OH adsorbed on α-cristobalite SiO2(101) with 2.4 OSiMe3 and 2.4 OH per nm², coverage 0.61 per nm², reacted: OH2 (with H from the surface, unbound); ωB97M-V//r²SCAN+rVV10 (remark: not checked against measurements; one of several forms of this termination; other products may be lower); reactive adsorption energy from the gas (negative if exothermic) -1.39 eV
atomic H adsorbed on GaN(0001), with H on three in four of the top Ga atoms, coverage 0.95 per nm², reacted: H2 (with H from the surface, unbound); rev-vdW-DF2//r²SCAN+rVV10 (remark: not checked against measurements; the slab has an unscreened polarization field; other products may be lower); reactive adsorption energy from the gas (negative if exothermic) -1.43 eV
thiophene adsorbed on bare W(110), coverage 0.88 per nm², reacted: split into C4H4 (on W) and S (on W), 2 S-C bonds opened; vdW-DF2 (remark: the same calculation in r2SCAN+rVV10 missed its lab check; other products may be lower); reactive adsorption energy from the gas (negative if exothermic) -3.87 eV
acetone adsorbed on Ru(0001), with a full layer of H in fcc hollows, coverage 0.99 per nm², reacted: C3H7O (with H from the surface, on Ru); rev-vdW-DF2 (remark: not checked against measurements; other products may be lower); reactive adsorption energy from the gas (negative if exothermic) -0.82 eV
CF₂ adsorbed on hydroxylated monoclinic HfO₂(001) with 7.6 × 10¹⁴ bridging OH per cm², coverage 0.95 per nm², reacted: split into CF (on Hf and O) and F (on Hf), 1 C-F bond opened; rev-vdW-DF2//r²SCAN+rVV10 (remark: not checked against measurements; other products may be lower); reactive adsorption energy from the gas (negative if exothermic) -2.69 eV
AlEt3 adsorbed on bare Cu2O(111), coverage 0.81 per nm², reacted: split into AlC4H10 (on Cu and O) and C2H5O (with O from the surface, unbound), 1 Al-C bond opened; ωB97M-V//r²SCAN+rVV10 (remark: not checked against measurements; counts from the monomer, though the vapour can be largely dimers; the surface is metastable, as it has a lower form; other products may be lower); reactive adsorption energy from the gas (negative if exothermic) -4.39 eV
InMe3 adsorbed on bare NiSi(010), in the setting Pnma, whose b is the shortest axis, coverage 0.89 per nm², reacted: split into InCH3 (on Ni and Si) and 2 × CH3 (on Si), 2 In-C bonds opened; rev-vdW-DF2 (remark: not checked against measurements; the thin slab distorts; the surface is metastable, as it has a lower form; other products may be lower); reactive adsorption energy from the gas (negative if exothermic) -3.90 eV
HCl on clean amorphous InGaZnO₄, coverage 0.86 per nm², reacted: split into Cl (on Zn) and H (on O), 1 Cl-H bond opened; HSE06-D3//r²SCAN+rVV10 (remark: not checked against measurements; one small patch, and a learned potential made the glass; other products may be lower); reactive adsorption energy from the gas (negative if exothermic) -2.63 eV